Formula & Symmetry & System & Method & Result \\
\hline
IrSiP & Pmn2$_1$ & - & r²SCAN & Hill-averaged shear modulus G$_H$ 139.7 GPa; polycrystalline Young's modulus (Hill) 340.9 GPa; ν$_{VRH}$ 0.220; polycrystalline P-wave velocity 6.526 km s⁻¹; transverse acoustic velocity v$_T$ in polycrystalline form 3.908 km s⁻¹; elastic-constant Debye temperature T$_D$ 519.6 K \\
CoTaZr & Fmmm & - & MACE-MPA-0 (machine-learned potential) & Hill-averaged shear modulus G$_H$ 48.29 GPa; polycrystalline Young's modulus (Hill) 132.9 GPa; ν$_{VRH}$ 0.376; polycrystalline P-wave velocity 4.723 km s⁻¹; transverse acoustic velocity v$_T$ in polycrystalline form 2.103 km s⁻¹; elastic-constant Debye temperature T$_D$ 275.9 K \\
RbKCu2C4 & Pmmm & 2 + 2 superlattice & PET-OMat-S (machine-learned potential) & Hill-averaged shear modulus G$_H$ 13.82 GPa; polycrystalline Young's modulus (Hill) 36.17 GPa; ν$_{VRH}$ 0.308; polycrystalline P-wave velocity 4.413 km s⁻¹; transverse acoustic velocity v$_T$ in polycrystalline form 2.323 km s⁻¹; elastic-constant Debye temperature T$_D$ 267.0 K \\
Ni2MnFe & Pmmm & 3 + 3 superlattice & MEAM (force field) & Hill-averaged shear modulus G$_H$ 65.40 GPa; polycrystalline Young's modulus (Hill) 173.8 GPa; ν$_{VRH}$ 0.329; polycrystalline P-wave velocity 5.602 km s⁻¹; transverse acoustic velocity v$_T$ in polycrystalline form 2.830 km s⁻¹; elastic-constant Debye temperature T$_D$ 417.3 K \\
ordered Hf$_{0.5}$Zr$_{0.5}$RuN$_2$ & P2/m & - & PET-MAD-S 1.6 (machine-learned potential) & Hill-averaged shear modulus G$_H$ 153.0 GPa; polycrystalline Young's modulus (Hill) 388.8 GPa; frequency of the highest optical mode at Γ in the computed cell 651.1 1/cm; ν$_{VRH}$ 0.271; polycrystalline P-wave velocity 6.854 km s⁻¹; transverse acoustic velocity v$_T$ in polycrystalline form 3.841 km s⁻¹ \\
ordered LaNiSn$_{0.5}$Si$_{0.5}$N & P4mm & 1:1 superlattice & SevenNet-0 (machine-learned potential) & Hill-averaged shear modulus G$_H$ 36.23 GPa; polycrystalline Young's modulus (Hill) 99.72 GPa; frequency of the highest optical mode at Γ in the computed cell 598.5 1/cm; ν$_{VRH}$ 0.376; polycrystalline P-wave velocity 5.106 km s⁻¹; transverse acoustic velocity v$_T$ in polycrystalline form 2.276 km s⁻¹ \\
La2NiPtGe4 & C2/m & 2 + 2 superlattice & SevenNet-l3i5 (machine-learned potential) & Hill-averaged shear modulus G$_H$ 27.02 GPa; polycrystalline Young's modulus (Hill) 73.42 GPa; ν$_{VRH}$ 0.359; polycrystalline P-wave velocity 3.851 km s⁻¹; transverse acoustic velocity v$_T$ in polycrystalline form 1.808 km s⁻¹; elastic-constant Debye temperature T$_D$ 220.8 K \\
MoV4 & I4/m & - & MACE-MPA-0 (machine-learned potential) & Hill-averaged shear modulus G$_H$ 41.37 GPa; polycrystalline Young's modulus (Hill) 116.2 GPa; elastic tensor component C$_{11}$ 279.5 GPa; elastic tensor component C$_{12}$ 188.7 GPa; elastic tensor component C$_{13}$ 139.7 GPa; elastic tensor component C$_{33}$ 322.8 GPa \\